DFT results

Calculations on the elementary step CH₂CHCHCO* + * → CH₂CHCH* + CO* on Ir(211) with RPBE//rev-vdW-DF2 (remark: not checked against measurements) yield a reaction energy (each species adsorbed separately) of -1.14 eV.
Calculations on the reaction Hf(NMe2)4 → C8H23HfN4* + H* (by C-H scission; Hf(NMe2)4 = tetrakis(dimethylamido)hafnium) at a full inhibitor layer of ethanethiol (bound by EtSH → C2H5S* + ½ H2; 6.3 per nm²) on clean Ru(0001) surface (1.57 nm² supercell) with optB88-vdW//r²SCAN+rVV10 (remark: not checked against measurements; a product has no bond to the surface, and might desorb) yield a reaction energy (from the separated reactants to the adsorbed products) of 0.63 eV.
Calculations on the O-transfer step from adsorbed HCOOH to the Mo(110) surface, HCOOH* → CHOH* + O* with RPBE//rev-vdW-DF2 (remark: not checked against measurements) yield a reaction energy (each species adsorbed separately) of -1.12 eV.
Calculations on the reaction [C2H5O]* + MoF6 → F* + [C2H5O]MoF5 at a full inhibitor layer of ethanol (bound by EtOH + OH* → C2H5O* + H2O; 5.4 per nm²), less one molecule per cell, on amorphous Al2O3 with 7.2 OH per nm² (1.11 nm² cell) with rev-vdW-DF2//r²SCAN+rVV10 (remark: not checked against measurements; one patch of a glass that a learned potential made; the slab has a lower form) yield a reaction energy (from the separated reactants to the adsorbed products) of -1.56 eV and a reaction energy (from the separated reactants to the separated products) of -0.82 eV.
Calculations on the reaction O-H* + Hf(NMe2)4 → O-Hf(NMe2)3* + HNMe2 (Hf(NMe2)4 = tetrakis(dimethylamido)hafnium) at a full inhibitor layer of chlorotrimethylsilane (bound by SiMe3Cl + H* → SiC3H9* + HCl; 2.5 per nm²) on a-HfO₂ (6.7 OH/nm²) (1.19 nm² supercell) with HSE06-D3(BJ)//r²SCAN+rVV10 (remark: not checked against measurements; a surface atom is drawn up, over an unknown barrier; one patch of a glass that a learned potential made) yield a reaction energy (from the separated reactants to the adsorbed products) of -0.60 eV and a reaction energy (from the separated reactants to the separated products) of -0.21 eV.
Calculations on the reaction SiHCl(g) → SiHCl* (addition to dangling bonds; the Si atom bridges the two sites) at the two atoms of one dimer (bare Si and bare Si) on bare Si(001)-2×1 surface (2.36 nm² surface cell) with HSE06-D3(BJ)//r²SCAN+rVV10 (remark: not checked against measurements) yield a reaction energy (from the separated reactants to the product) of -3.20 eV.
Calculations on the reaction [C4H9O3P]H* + MoCl5 → [C4H9O3P]MoCl4* + HCl at a full inhibitor layer of butylphosphonic acid (bound by BuPO3H2 + OH* → PC4H10O3* + H2O; 3.4 per nm²), less one molecule per cell, on a-SiO₂ (4.1 OH/nm²) (1.45 nm² supercell) with r²SCAN+rVV10 (remark: not checked against measurements; a chelated product may be lower; one patch of a glass that a learned potential made; the slab has a lower form) yield a reaction energy (from the separated reactants to the separated products) of 0.00 eV.
Calculations on the step NH₃* + F* → NH₂* + HF* on the Al-terminated γ-TiAl(110) surface with optB88-vdW//rev-vdW-DF2 (remark: not checked against measurements) yield a reaction energy (each species adsorbed separately) of 1.11 eV.
Calculations on the reaction Ni(EtCp)2* → Ni(EtCp)* + (EtCp)* on Si-terminated NiSi2(111) with optB88-vdW//rev-vdW-DF2 (remark: this method puts whole depositions too far uphill) yield a reaction energy (each species adsorbed separately) of -1.85 eV.
With optB88-vdW//rev-vdW-DF2, we obtain for the reaction CH2CH* → C2H2* + H* on Si-terminated NbSi2(10-12) (remark: not checked against measurements) a reaction energy (each species adsorbed separately) of -0.12 eV.
Calculations on the reaction IiPr → C9H15N2* + H* (by C-H scission, on the surface's metal atoms; IiPr = 1,3-diisopropylimidazol-2-ylidene) on pristine TiN(100) (1.16 nm² supercell) with RPBE//r²SCAN+rVV10 (remark: not checked against measurements) yield a reaction energy (from the separated reactants to the adsorbed products) of 0.75 eV.
Calculations on the etch step (*N)2SiF2 + HF(g) → (*N)SiF3 + *NH (HF breaking the Si-N back bond; once the site has reacted with 1 HF) on NH₂/NH-terminated a-Si₃N₄ (4.3 NH₂ nm⁻², 4.3 NH nm⁻²) (Si site with initial bond lengths Si-F 1.59, 1.61 Å and Si-N 1.73, 1.75 Å, breaking the 1.73 Å bond, 1.16 nm² cell) with HSE06-D3(BJ)//r²SCAN+rVV10 with a CCSD(T) cluster correction (remark: not checked against measurements; its edge-sharing tetrahedra may be unusually reactive; one patch of a glass that a learned potential made; one site of one small amorphous model; the surface is metastable, as it has a lower form) yield a reaction energy (from the separated reactants to the product) of -0.10 eV.
With RPBE//rev-vdW-DF2, we obtain for SiH₂CH₃* dissociation to CH₃* + SiH₂* over the Ru/Si-terminated CsCl-type RuSi(110) slab (remark: not checked against measurements) a reaction energy (each species adsorbed separately) of 1.07 eV.
With r²SCAN+rVV10//rev-vdW-DF2, we obtain for the bond-breaking step that turns adsorbed SiCl₃I into adsorbed SiCl₃ plus iodine adatom on Ni/Si-terminated NiSi(111) (remark: not checked against measurements) a reaction energy (each species adsorbed separately) of -1.79 eV.
With r²SCAN+rVV10//rev-vdW-DF2, we obtain for the W(110) surface reaction step WBr₅(s) + BH₂(s) → WBr₄(s) + BH₂Br(s), with (s) denoting an adsorbed surface species (remark: this method puts whole depositions too far uphill) a reaction energy (each species adsorbed separately) of -0.12 eV.
With optB88-vdW//rev-vdW-DF2, we obtain for the reaction Hf(N(CH3)2)(NH2)* + H* → Hf(NH2)* + HN(CH3)2* on Hf/N-terminated HfN(100) (remark: this method puts whole depositions too far uphill; the program warned about an electronic state) a reaction energy (each species adsorbed separately) of 1.86 eV.
Calculations on the step in which adsorbed Ti(CH₃)Cl₃ and adsorbed SiI₃ react to give adsorbed Ti(CH₃)Cl₂ and adsorbed SiClI₃ on Si-terminated C54-TiSi₂(111) with optB88-vdW//rev-vdW-DF2 (remark: this method puts whole depositions too far uphill; a pose that displaces a surface atom is lower) yield a reaction energy (each species adsorbed separately) of 1.26 eV.
With RPBE//rev-vdW-DF2, we obtain for the reaction N2* → 2 N* on Rh(111) (remark: not checked against measurements) a reaction energy (each species adsorbed separately) of 0.13 eV.
Calculations on the elementary step CH₂CH* + * → CH₂C* + H* on Al₃Ta(110) with Al termination with rev-vdW-DF2 (remark: not checked against measurements) yield a reaction energy (each species adsorbed separately) of 0.37 eV.
Calculations on Co(C₂H₄)Cl* dissociation into CoCl* and C₂H₄* on the Al/Co-terminated CoAl(110) surface with r²SCAN+rVV10//rev-vdW-DF2 (remark: this method puts whole depositions too far uphill; the energy of spin polarization is rev-vdW-DF2's; the program warned about an electronic state; the slab's lower magnetic state isn't used) yield a reaction energy (each species adsorbed separately) of -0.14 eV.
Calculations on the reaction SiH4(g) + Cl* → H* + SiH3Cl(g) (exchange with a surface group; the two bonds swap partners) at a surface Ge atom next to Si on Si(001) surface with a 2×1 surface unit cell and Cl termination (2.36 nm² surface cell) with rev-vdW-DF2//r²SCAN+rVV10 (remark: not checked against measurements; other bonds change too) yield a reaction energy (from the separated reactants to the separated products) of -0.19 eV and a reaction energy (from the separated reactants to the adsorbed products, before desorption) of -0.07 eV.
Calculations on the H-transfer step from adsorbed CNH to the Ni(111) surface, CNH* → CN* + H* with rev-vdW-DF2 (remark: not checked against measurements) yield a reaction energy (each species adsorbed separately) of 0.00 eV.
Calculations on the reaction BuPO3H2 → C4H10O3P* + H* (by C-H scission; BuPO3H2 = butylphosphonic acid) on clean Pt(111) surface (1.07 nm² supercell) with optB88-vdW//r²SCAN+rVV10 (remark: not checked against measurements; its electronic state is in doubt) yield a reaction energy (from the separated reactants to the adsorbed products) of -1.18 eV.
With optB88-vdW//rev-vdW-DF2, we obtain for the reaction Al(C2H5)F2* → AlF2* + C2H5* on Al/Rh-terminated RhAl(110) (remark: this method puts whole depositions too far uphill) a reaction energy (each species adsorbed separately) of 0.22 eV.